Within r²SCAN, PtSi2As2 (Pmmn) is found to have a total magnetic moment per atom of 0.00 μ_B/atom.

BaGa2O4 (I-4) was studied in PBEsol, where its max. thickness-shear k² equals 13.1 %, its maximum e<sub>31</sub>,f equals 0.93 C/m2 and its maximum piezoelectric energy-harvesting FOM (e<sub>31</sub>,f)²/(ε_0ε_r) equals 9.1 GPa.